First-principles data

Within r2SCAN+D3(BJ), ordered W<sub>0.5</sub>Mo<sub>0.5</sub>S<sub>2</sub> in P-6m2 is found to have a volume per atom of 17.9 Å3/atom.
Within PBE, Zn<sub>4</sub>CdSeTe<sub>4</sub> in P4mm is found to have a volume per atom of 31.3 Å3/atom.